When the reaction In-O + H2O → In-OH + H-O of one molecule with one In-O bond in In2O3 with an amorphous structure (at one 2.23 Å bond picked as typical, with the attacked In bonded to 6 O, and the leaving O to 4 In at angles of 101°, 103° and 114° to the bond, in the product) is calculated with r²SCAN+rVV10 (remark: a learned potential made the glass; other bonds change too), the Bader charge on the attacked In atom is 1.93 e, the q_Bader(leaving O) is -1.28 e, the net Bader charge on the reacting molecule's O is -1.32 e and the Bader charge on the transferred H atom is 0.63 e.